Computed values

Within ωB97M-V/C-PCM//B3LYP-D4, the aqueous cleavage of the Si-O bond of Si(OH)3-OSi(OH)F2 (a cluster model of SiO2) by HF2⁻ (3 further explicit waters, etchant at 1 mol/L, associative path) (remark: this method missed its lab check) is found to have a relative Gibbs energy of the pre-reactive complex (25 °C, separated reactants as zero) of 0.1 kJ/mol, an activation free energy from the separated reactants to the first transition state (Si–F bond formation) at 25 °C of 18.7 kJ/mol, a Gibbs free energy of the intermediate (adduct) relative to the separated reactants at 25 °C of 6.6 kJ/mol, a ΔG(separated reactants → TS2) for Si–O bond cleavage with transfer of hydrogen at 25 °C of 30.4 kJ/mol and a G_rel of the product complex (25 °C, reference: infinitely separated reactants) of -13.3 kJ/mol.
wurtzite Ga0.75Sc0.25N with Al on 8.33% of the cation sites (stress-free, one quasi-random Ga32Sc12Al4N48 cell, uniform polarization reversal through the layered hexagonal structure) was studied in r2SCAN+rVV10 (remark: this method missed its lab check; real films switch at far lower fields), where its intrinsic Ec from the steepest slope of the path (forward) equals 25.1 MV/cm and its intrinsic coercive field for backward switching, from the steepest slope of the energy path equals 25.2 MV/cm.
Within transition-state theory on rev-vdW-DF2//r2SCAN+rVV10, the reaction O-H* + Ru(C6H6)(chd) → O-Ru(C6H6)(chd·H)* (Ru(C6H6)(chd) = (benzene)(1,3-cyclohexadiene)ruthenium) at a full inhibitor layer of acetic acid (bound by AcOH + OH* → C2H3O2* + H2O; 3.4 per nm²), less one molecule per cell, on amorphous SiO2 with 4.1 OH per nm² (1.45 nm² cell, gas at 10 Pa) (remark: not checked against measurements; a spectator ligand has slipped on or left its metal; an unconfirmed saddle; one patch of a glass that a learned potential made; the product can fall back, so it assumes a further step that takes 1 s; the slab has a lower form; with estimated vibrations) is found to have a log10 of the net rate per site in s⁻¹ at 150 °C, ignoring competing reactions of -21.6, a log10 of the net rate per site in s⁻¹ at 250 °C, ignoring competing reactions of -20.4 and a log10 of the net rate per site in s⁻¹ at 350 °C, ignoring competing reactions of -19.6.
Within r2SCAN-D4//ωB97X-D3(BJ), gaseous GeO2 (name: germanium dioxide) (remark: this method's mean absolute error is over its lab check's limit) is found to have a vertical ionization potential of 11.70 eV.